DFT results

1. β-B4CoO7: r2SCAN+U shifted to the HSE06 gap index of refraction for a-polarized light (589 nm) 1.75, refractive index along the b axis at 589 nm 1.75, refractive index along the c axis at 589 nm 1.78
2. Au4Bi3In2 [C2/m]: r2SCAN+rVV10 5d orbital population per Au atom (occupied states) 9.6, centroid of the occupied Au 5d PDOS (E_F = 0) -4.87 eV, 5s orbital population per In atom (occupied states) 1.4, centroid of the occupied In 5s PDOS (E_F = 0) -5.48 eV, 5p orbital population per In atom (occupied states) 2.0, centroid of the occupied In 5p PDOS (E_F = 0) -3.72 eV
3. Ce3HfS8Tl3 [R-3m]: r2SCAN+rVV10 6s orbital population per Tl atom (occupied states) 1.9, VBM-referenced center of mass of the occupied Tl 6s partial DOS -5.24 eV, 6p orbital population per Tl atom (occupied states) 0.9, 5d orbital population per Ce atom (occupied states) 1.7, 4f orbital population per Ce atom (occupied states) 1.2, VBM-referenced center of mass of the occupied Ce 4f partial DOS -0.31 eV
4. F6KLiSe [P312]: r2SCAN shifted to the HSE06 gap n_⊥c (λ = 589 nm) 1.60, refractive index along the c axis at 589 nm 1.59
5. BaYS2F [P4/mmm]: HSE06 computed bandgap energy 2.9 eV
6. I4In2KTl [P2/m]: r2SCAN+rVV10 shifted to the HSE06 gap computed absorption onset relative to the band gap 0.17 eV, direct absorption edge (α = 10 μm⁻¹) 3.15 eV, absorption coefficient at 589 nm from direct transitions 0.00 per μm, ideal PCE at 0.5 μm absorber thickness (direct transitions only) 13.9 %
7. CeIrMnO6 [P-31c]: r2SCAN+U formation energy -2.0 eV per atom
8. BaCa2MgO8Si2 [P-3]: r2SCAN K/G 1.73, longitudinal speed of sound 7.04 km/s, shear-wave speed c_s 4.02 km/s, average elastic wave velocity v_m 4.47 km/s, θ_D 575 K, κ_L,min 1.6 W/m-K
9. Cs2NiRh2Se4 [Fmmm]: r2SCAN+rVV10 volume 27 Å3/atom
10. KLuBeS3 [Cmcm]: r2SCAN minimum beryllium–sulfur bond distance d_min 2.08 Å, minimum lutetium–sulfur bond distance d_min 2.65 Å, minimum potassium–sulfur bond distance d_min 3.24 Å
11. C16H28N6O18P4Zn2 [P-1]: r2SCAN+rVV10 stiffness coefficient c24 12.1 GPa, stiffness coefficient c25 -0.1 GPa, stiffness coefficient c26 -5.6 GPa, stiffness coefficient c34 16.2 GPa, stiffness coefficient c35 -3.1 GPa, stiffness coefficient c36 -2.1 GPa
12. Pd2SeTe2 [P2_1/m]: r2SCAN free-carrier plasma frequency 3.95 eV, root-mean-square Fermi velocity 5.50 ×10⁵ m/s, ρ_0λ product 18.2 ×10⁻¹⁶ Ω m², minimum unscreened plasma frequency 3.49 eV, maximum plasma energy ħω_p 4.36 eV, product of resistivity and electron mean free path along the most favourable axis 14.9 ×10⁻¹⁶ Ω m²
13. Br6FeRbY [C2]: HSE06 computed minimum direct band gap 3.83 eV
14. K2O2Pt [Immm]: r2SCAN + spin-orbit coupling r2SCAN band gap with spin-orbit coupling 2.17 eV
15. Ga2PdPt9 [P4/mmm]: r2SCAN stiffness coefficient c11 296 GPa, stiffness coefficient c12 216 GPa, stiffness coefficient c13 212 GPa, stiffness coefficient c33 313 GPa, stiffness coefficient c44 67.7 GPa, stiffness coefficient c66 81.8 GPa
16. Ca2Rh3PdSn4 [P-4m2]: r2SCAN small-sphere absorption in water over the 400–700 nm range 31 μm²/μm³, small-sphere absorption in water over the 700–1350 nm range 5.5 μm²/μm³